Li2Tl2NpTe4 (C2/m)
functional: r2SCAN+rVV10
me*: 3.90 m_e

CuHfInTe₃ (P2₁/m, no. 11)
functional: r2SCAN+rVV10
me*: 0.50 m_e

As₂CdNa₂Sr (Pmc2₁, no. 26)
functional: r2SCAN+rVV10
me*: 0.10 m_e

CdCu₂S₃SeSn (Cm, no. 8)
functional: r2SCAN
me*: 0.09 m_e